{"compound": "N vacancy close to the SiO2/Al0.25Ga0.75N interface for the two polar orientations of Al0.25Ga0.75N", "system": "0.7 Å into the Al0.25Ga0.75N from interface 2, the N face, (000-1), of Al0.25Ga0.75N against SiO2, at a site bonded to 1 Al + 2 Ga + 1 Si", "method": "DFT-HSE06", "remark": "one site in one model; the defect moves or rebonds away from this site; this method missed its lab check", "isotropic 29Si hyperfine splitting constant of the atom bearing the most spin density, in the 0 charge state [MHz]": -679.3}
{"compound": "clean Ir(111)", "system": "O atom (bonded to H and Si, and to Ir of the surface) of intact adsorbed SiMe3(OH), adsorption density 0.98 nm⁻²", "method": "PBEsol ΔSCF on r2SCAN+rVV10 geometries", "remark": "not checked against measurements", "core-level O 1s binding-energy shift (relative to O bonded to H and Si in gaseous SiMe3(OH), after adding the adsorbate-free surface's work function) [eV]": -0.35}